Computed values

formula & system & theory & remark & total magnetisation (charge state +5) [μB] \\
\hline
baddeleyite-type HfO$_{2}$ & ($\mathrm{S_{O}}$ + $\mathrm{Lu_{Hf}}$) complex & HSE06 & the host may rearrange around Lu_Hf–S_O(+5); Lu_Hf–S_O(+5) may not be converged; a level of Lu_Hf–S_O may be missing & 0 \\